Calculated properties

| compound | case | theory | remark | quadrupole coupling C_Q of ¹⁷O [MHz] |
|---|---|---|---|---|
| amorphous InGaZnO4 of low density (5.24 g/cm³) | O atom (bonded to 2 In and 1 Ga at 1.81 to 2.31 Å), defect-free, quenched sample 3 | LAK on r2SCAN geometries | such values missed their lab check; a learned potential made the glass | 5.10 |